Simulation summary

| formula | space group | functional | result |
|---|---|---|---|
| rhombohedral SrTlI3 | #161 | DD-r2SCANH with spin-orbit coupling | DD-r2SCANH minimum direct gap minus fundamental gap 0.04 eV |
| CsBO2 | Cmc21 | HSE | calculated band gap 5.47 eV |
| tetragonal MnCsO4 | #141 | r²SCAN | formation energy per atom -1.59 eV per atom |
| monoclinic MnAsO4 | #14 | r2SCAN+U | calculated band gap 1.23 eV |